At the r2SCAN level, Ca2Au3In4Si2 [Cmmm] shows an elastic modulus c11 of 89.5 GPa, an elastic modulus c12 of 73.4 GPa, an elastic modulus c13 of 50.5 GPa, an elastic modulus c22 of 127 GPa, an elastic modulus c23 of 57.6 GPa and an elastic modulus c33 of 103 GPa.